Formula & Theory & Remark & Result \\
\hline
Fe(110)/Ni$_{2}$Si(210) (Co2Si structure) & r²SCAN+rVV10 & - & work of separation 4.38 J/m²; work of adhesion (at most twice the metal's surface energy) 4.38 J/m²; contact angle 57 degrees; spacing 1.85 Å \\
ZrSiSe(001)/SnO$_{2}$(100) interface & r²SCAN+rVV10 & this method failed a lab check: work of separation & work of separation 0.31 J/m² \\
Fd-3m Si(110) on I-42d ZnSiAs2(110) & r²SCAN+rVV10 & - & work of separation 2.54 J/m²; shortest distance across 2.34 Å; interface dipole 0.26 eV \\
Au(111)/W$_{2}$B(101) (CuAl2 structure) & r²SCAN+rVV10 & - & work of separation 3.28 J/m²; contact angle 0 degrees; spacing 2.07 Å \\
SiGe(110)/RbDyS$_{2}$(11$\bar{2}$0) interface & r²SCAN+rVV10 & - & work of separation 0.97 J/m²; shortest distance across 2.21 Å; interface dipole 2.15 eV \\
P-3m1 BaMg2P2(0001) on Pm-3m PbTiO3(110) & r²SCAN+rVV10 & - & work of separation 1.37 J/m²; shortest distance across 1.93 Å; interface dipole -0.15 eV \\
GdTaO$_{4}$(001)/AlGaAs$_{2}$(112) [zincblende (110)] interface & r²SCAN+rVV10 & - & work of separation 1.08 J/m²; shortest distance across 1.79 Å; interface dipole -0.91 eV \\
ZnGa$_{2}$O$_{4}$(111)/InGaO$_{3}$(0001) interface & r²SCAN+rVV10 & - & work of separation 2.54 J/m²; shortest distance across 1.81 Å; interface dipole -0.92 eV \\